Computed values

monoclinic MgCdZn₈Se₁₀ (Pm) by PBEsol+D3(BJ) → hole eff. mass (directional harmonic avg.) 0.291 mₑ
Zn6Ga2AlBN8 (P1) by PBE+D3(BJ) → hole eff. mass (directional harmonic avg.) 0.998 mₑ, energy relative to the composition-weighted average of Zn₃GaAlN₄ and Zn₃GaBN₄ in their Cc forms -1.100 meV per atom
2H-MoTe2 (P63/mmc), sheet, 2 layers by r²SCAN (remark: doubtful) → hole eff. mass (directional harmonic avg.) 0.632 mₑ
monoclinic CdMgCl₄ (C2/m), ultrathin sheet, 5 layers by r2SCAN+D3(BJ)-ATM (remark: doubtful) → hole eff. mass (directional harmonic avg.) 1.827 mₑ
orthorhombic Sn₂SSe (Pmc2₁), ultrathin sheet, 3 layers by LDA → hole eff. mass (directional harmonic avg.) 0.227 mₑ
monoclinic Hf₂Sn₂Se₇S (Cm) by PBE+D3(BJ) → hole eff. mass (directional harmonic avg.) 0.652 mₑ, energy relative to the composition-weighted average of HfSnS₄ and HfSnSe₄ in their P3m1 forms -8.358 meV per atom
WMo3SeSTe6 (Pm) by SCAN → hole eff. mass (directional harmonic avg.) 1.780 mₑ
monoclinic In₂AlGaN₄ (Pm) by LDA → hole eff. mass (directional harmonic avg.) 0.356 mₑ, highest phonon frequency at q = 0 for the cell used in the calculation 698.5 cm⁻¹, energy relative to the composition-weighted average of InGaN₂ and InAlN₂ in their Pmc21 forms 1.696 meV per atom
InGaAl2O6 (R3) by r2SCAN+D4 (remark: doubtful) → hole eff. mass (directional harmonic avg.) 1.874 mₑ
rhombohedral HfSiC₂ (R3m) by PBE (remark: doubtful) → hole eff. mass (directional harmonic avg.) 1.145 mₑ
In4Se3S (Pmn21), sheet, 1 layer by RPBE+D3 → hole eff. mass (directional harmonic avg.) 4.465 mₑ
ZnSnO3 (R32) by PBE → hole eff. mass (directional harmonic avg.) 1.716 mₑ, shear modulus (VRH average) 50.48 GPa, Young's modulus (Voigt–Reuss–Hill average) 136.3 GPa, c11 246.8 GPa, c12 136.4 GPa, c13 93.97 GPa
trigonal In₂SeS (P-3m1) by LDA → hole eff. mass (directional harmonic avg.) 0.124 mₑ
monoclinic CdHgZr₂P₃Cl₃ (Cm) by PBE+D3(BJ) → hole eff. mass (directional harmonic avg.) 0.649 mₑ, highest phonon frequency at q = 0 for the cell used in the calculation 350.0 cm⁻¹
pyrochlore La2Hf2O7 (Fd-3m) by revPBE (remark: doubtful) → hole eff. mass (directional harmonic avg.) 0.760 mₑ
hexagonal Sn₂GeSi₃C₆ (P-62m) by rVV10 → hole eff. mass (directional harmonic avg.) 0.572 mₑ, highest phonon frequency at q = 0 for the cell used in the calculation 1006 cm⁻¹